clean Si(001)-(2×1) whose top two atomic layers are Ge, reaction Ge2H6(g) → GeH3* + GeH3* (dissociative adsorption; the two halves go to facing atoms of two dimer rows) at whichever two nearby dimer atoms give the lowest path (bare Ge and bare Ge), 2.36 nm² supercell | HSE06-D3(BJ)//r2SCAN+rVV10 (remark: not checked against measurements) | adsorption energy of the reactant before it reacts (negative values mean binding) -0.80 eV | energy change on going from the separated reactants to the product -1.58 eV | reaction energy at the most stable site found, from separated reactants to product -2.15 eV
bare monoclinic HfO2(-111), etch step SF6(g) → 3 F (each on 1 Hf) + SF3 (near the surface, with no covalent bond to it), where the SF3 is held as a cation (SF6 breaking its S-F bond), 1.31 nm² cell | HSE06-D3(BJ)//r2SCAN+rVV10 (remark: not checked against measurements) | ΔE_ads before reaction (negative if bound) -0.39 eV